First-principles data

RbNaMgO2 [No. 15], (001) biaxial strain, ε = -1.5% / GW (G0W0 from HSE06) / calculated smallest direct gap 5.559 eV